1. Ru [P6₃/mmc, No. 194], interstitial O paired with Mg substituting for Ru, supercell of 96 sites, pair distance 3.11 Å, 2 shared host neighbours, O with 4 neighbouring Ru: PBEsol on rescaled r2SCAN geometries (remark: not checked against measurements) binding energy (positive for attraction) 0.184 eV
2. outward diffusion of O at the Si-terminated NbSi2(10-12) surface, 1.0 O atoms/nm², from its most stable site up to 2.15 Å deep to that on the surface: rev-vdW-DF2 (remark: not checked against measurements; the saddle leads to a state with a displaced host atom) overall ΔE‡ (no ZPE correction) 0.19 eV, ZPE-corrected barrier minus uncorrected barrier -0.01 eV
3. added nitrogen atom in amorphous Ta₄N, single model, ground-state site, Ta neighbours (2.08, 2.09, 2.11, 2.14, 2.15 Å), ZPE not included: PBEsol on rescaled r2SCAN geometries (remark: not checked against measurements; a learned potential made the glass) energy of solution per solute atom at the most favorable site with respect to gas-phase N₂ -3.01 eV
4. an As vacancy with added F near the interface of Al2O3 on cation-terminated In0.5Ga0.5As(001), 2.0 Å into the In0.5Ga0.5As from interface 1, the upper cation-terminated (001) face of In0.5Ga0.5As against Al2O3: HSE06 (remark: one site in one model; this method missed its lab check) energy of the +2/0 transition level relative to the valence-band edge of In₀.₅Ga₀.₅As 0.19 eV
5. rutile SnO₂, Co_Sn center, charge +1, spin 1, about C2v symmetry, nucleus: Sn with 6 O at 2.03 to 2.28 Å, 3.92 Å from the atom with the most spin, mean of 2 alike: PBEsol on HSE06 geometries (remark: the ground state is unsure; another electronic state than HSE06's; not a gapped ground state in this method; the isotropic part lacks core polarization) isotropic component of the tin-119 hyperfine tensor 38.5 MHz, anisotropic part (A∥ − a)/2 of the ¹¹⁹Sn hyperfine interaction 1.05 MHz
6. a free-standing (110) film of 8 cation layers cut from monoclinic (P21/c) Hf0.5Zr0.5O2, Hf and Zr in alternate planes, with 1 NH3 taken up on each face per 38 Å² cell: r2SCAN+rVV10 (remark: not checked against measurements; sensitive to the arrangement of H) relative change in interlayer spacing from the bulk value for cation layers 1 and 2 (layer 1 at the face with the higher vacuum level) -16.1 %, relative change in interlayer spacing from the bulk value for cation layers 2 and 3 (layer 1 at the face with the higher vacuum level) 7.1 %, relative change in interlayer spacing from the bulk value for cation layers 3 and 4 (layer 1 at the face with the higher vacuum level) -5.2 %, relative change in interlayer spacing from the bulk value for cation layers 4 and 5 (layer 1 at the face with the higher vacuum level) 3.0 %, relative change in interlayer spacing from the bulk value for cation layers 5 and 6 (layer 1 at the face with the higher vacuum level) -5.1 %, relative change in interlayer spacing from the bulk value for cation layers 6 and 7 (layer 1 at the face with the higher vacuum level) 6.9 %
7. intermediate in the aqueous cleavage of the Si-N bond of Si(OH)-NH at a corner of the cage Si4(NH)6, whose other corners bear H (a cluster model of silicon nitride) by F⁻, 3 further explicit waters, etchant at 1 mol/L, associative path; at this point: adduct: B3LYP-D4/C-PCM silicon–nitrogen separation along the bond to the leaving group 1.857 Å, Si–F distance to the incoming group 1.845 Å, ∠(new ligand–central atom–leaving group) 176 deg
8. hexagonal La₂O₃, clean (0001) surface, ordered monolayer of the carboxylic acid C19H38O2 (R-COOH → RCOO* + H*, R = octadecyl, H* on a surface anion), 3.74 molecules per square nanometre, with 2 in the computational cell: optB88-vdW on rev-vdW-DF2 geometries (remark: this kind of calculation missed its lab check; such changes were mostly too negative; includes a rearrangement of the surface) change in work function after coating, taken as the vacuum-level step with band bending neglected -0.97 eV
9. the reaction CH3OH* → CH2OH* + H* on Mo(321) precovered with 2.4 (Cp) per nm², 1.67 nm² cell: rev-vdW-DF2 (remark: this method missed its lab check on clean surfaces' barriers; the layer has a lower arrangement that the search missed; the clean surface's cell may differ in width) TS energy shift, covered minus clean surface, gas-referenced 0.50 eV
10. otherwise clean Si(111)-2×2 with adatoms, band of the Si-H stretch of SiH bonded to four Si (one mode per cell) at the reacting site before the step H* + H* → H2(g) (at an adatom and the nearest rest atom (Si-H and Ge-H)), cell area 1.5 nm²: PBEsol harmonic normal-mode frequency 2051 cm^-1
11. O interstitial defect near the Al₂O₃–GaN(0001) interface, 2.2 Å into the GaN from interface 1, the Ga face, (0001), of GaN against Al2O3, bonded to 4 Ga at charge +2, bonded to 3 Ga at charge -2: HISS (remark: one site in one model; shallow levels aren't counted; includes a wider rearrangement of the stack; the defect moves or rebonds away from this site; its depth differs with its charge) preferred charge state in the p-type limit (Fermi level at the GaN VBM) 2 e, stable charge state at the CBM of GaN -2 e
12. 4H-SiC [P6₃mc, No. 186], Si_C–Hᵢ pair, C_h site, net magnetic moment 0 μB at q = +1 and 1 μB at q = 0, not the lowest-energy form but a metastable one at q = +1: r2SCAN (remark: one charge is never the lowest (negative U); such values missed their lab check) reorganization energy in charge state +1, from the optimized geometry of charge state 0 0.85 eV
13. rutile GeO2 [P42/mnm], Sb on Ge's site next to a vacancy of Ge, in its lowest form at each charge: HSE06 (remark: not checked against measurements) ε(-2/-3) − Ev 1.77 eV, pressure coefficient of the (-2/-3) transition level relative to the valence band maximum 9 meV/GPa, pressure coefficient of EC − ε(-2/-3) 44 meV/GPa
14. amorphous In-Ga-O with In:Ga = 1:5, O atom (bonded to 3 Ga at 1.88 to 1.95 Å), pristine structure from quench run 6: LAK on r2SCAN geometries (remark: such values missed their lab check; a learned potential made the glass) oxygen-17 quadrupolar coupling C_Q 5.73 MHz
15. wurtzite GaN [P63mc], F on N's site next to F on N's site, charge +1, spin 1/2, about C1 symmetry, nucleus: Ga with 3 N at 1.93 to 1.96 Å, 3.09 Å from the atom with the most spin: DD-PBE0 on HSE06 geometries (remark: this charge is never the stable one) ⁶⁹Ga quadrupole coupling constant 47.7 MHz, local spin population from Voronoi analysis 0.131 electrons
16. H₃PO₄-mediated Si–N bond breaking with H₃O⁺ participation in the Si(NHSiH₃)(OH)₂-NHSiH₃ cluster model of SiN_x in aqueous media, associative reaction path, 1 M etchant as a preformed complex, 3 added explicit waters: ωB97M-V/SMD//B3LYP-D4 (remark: this method missed its lab check; the change with temperature is unreliable; ωB97M-V's Si-N barriers are far below those from measured etch rates) overall free-energy barrier ΔG‡ (80 °C, largest climb from the reactants or any earlier minimum, even an off-pathway one) 37.2 kJ mol⁻¹, log10 of the Eyring rate constant per bond (s⁻¹) at 80 °C and 1 M preassociated etchant 7.4, overall free-energy barrier ΔG‡ (160 °C, largest climb from the reactants or any earlier minimum, even an off-pathway one) 55.2 kJ mol⁻¹, log10 of the Eyring rate constant per bond (s⁻¹) at 160 °C and 1 M preassociated etchant 6.3
17. amorphous In-Zn-O with In:Zn = 1:2, Zn atom (bonded to 4 O; 2.37 Å from the defect) at interstitial H (charge -1; as a hydroxyl; nearest metals Zn at 2.4 Å, In at 2.5 Å, Zn at 2.6 Å, In at 2.7 Å and Zn at 2.7 Å): LAK on r2SCAN geometries (remark: such values missed their lab check; a learned potential made the glass; it may ionize in a larger cell; metals trap two of the electrons, and in HSE06 such forms are almost never as stable as charge +1) ⁶⁷Zn NMR quadrupolar coupling parameter C_Q -12.4 MHz
18. O vacancy in the vicinity of the a-InGaZnO₄/a-SiO₂ interface (model no. 2), z = 5.7 Å into amorphous SiO₂, with z = 0 at interface 2: HISS (remark: one site in one model; shallow levels aren't counted; includes a wider rearrangement of the stack) stable charge state across the a-InGaZnO₄ band gap 2 e
19. reaction Co(acac)2* → Co(CH3C(O)CHC(CH2)O)(acac)* + H* on Co/Si-terminated CoSi(100) precovered with 5.1 CH3 per nm², 1.56 nm² cell, acac: acetylacetonate: harmonic transition-state theory on optB88-vdW//rev-vdW-DF2 (remark: the same calculation in rev-vdW-DF2 missed its lab check on clean surfaces' barriers; any barrier to entering the layer is left out; may be too fast, as any rise to the separated fragments isn't counted) decadic logarithm of the reactive sticking coefficient at 300 °C in the absence of blocking by the layer -6.4
20. C on Ga's site near the interface of Si3N4 on the polar faces of GaN, 5.7 Å into the GaN from interface 1, the Ga face, (0001), of GaN against Si3N4: HSE06 (remark: one site in one model; this method missed its lab check) energy of the +1/0 transition level relative to the valence-band edge of GaN 3.21 eV
21. bond scission of adsorbed AlHCl2 that gives AlCl2* and H* on cobalt (0001): harmonic transition-state theory on rev-vdW-DF2 (remark: this method missed its lab check on barriers; a bond is so stretched that an adsorbate may be little more than its pieces; no saddle, as the path falls straight to the products) log10 k_fwd (s⁻¹) at 200 °C 12.6, log10 k_fwd (s⁻¹) at 300 °C 12.5, log10 k_fwd (s⁻¹) at 400 °C 12.4
22. amorphous Ga-Zn-O with Ga:Zn = 1:5, O atom (bonded to 4 Zn at 1.93 to 2.00 Å), pristine structure from quench run 5: r2SCAN with semicore states (remark: such values missed their lab check; a learned potential made the glass) oxygen-17 quadrupolar coupling C_Q -1.83 MHz
23. zinc-blende GaAs [F-43m], Ga on As's site next to a vacancy of As, net spin 1 μB at charge -2 and 0 μB at charge -3, in a metastable form at charge -2: DD-r2SCAN (remark: one charge is never the lowest (negative U); the same atoms are lower as another defect; such values missed their lab check) vertical PL energy, conduction band electron captured by the defect at q = -2 0.18 eV, vertical excitation energy from the defect level to the CBM, initial charge state -3 0.53 eV, vertical luminescence energy for valence-band hole capture, initial defect charge -3 0.81 eV, vertical photoionisation energy for hole release from charge state -2 1.17 eV
24. Ta2C [P-3m1], Au on C's site, rich limits set by the pure elements or spontaneous vacancies, ignoring other compounds: RPBE on r2SCAN geometries (remark: not checked against measurements) heat of solution of bulk gold at the Ta-rich limit 5.94 eV, heat of solution of bulk gold at the C-rich limit 7.92 eV